Tellurium replacing magnesium (4-fold site) in dimagnesium silicate (Cmc2_1, #36) (1 in 20) was studied in DFT (PBEsol) (remark: doubtful: the cell isn't fully relaxed), where its substitution energy equals 8.46 eV.
Within optB88-vdW, Mo2W3Al (Cm, #8) is found to have a calculated E_gap of 0.00 eV.